Computed values

Crystal  System  Method  Remark  Total binding energy of the two coadsorbed reactants relative to the free molecules and surface (negative if bound) [eV]
α-quartz SiO2(10-10) with 7.6 vicinal silanols per nm²  etch step (*O)SiF3 + HF(g) + NH3(g) → *OH + NH3(g) + SiF4(g) (HF breaking the last Si-O back bond, with NH3 as the proton's relay; once the site has reacted with 2 HF), 1.31 nm² cell  HSE06-D3(BJ)//r2SCAN+rVV10  not checked against measurements; a proton is already shared or passed in the adsorbed state  -1.67